tetragonal SrCaRu2SiGe [P4mm]; optB88-vdW (remark: doubtful: it includes the strain energy of another functional's geometry); energy of mixing from SrCaRu2Ge2 and SrCaRu2Si2 in the P4mm structure: -4.639 meV/atom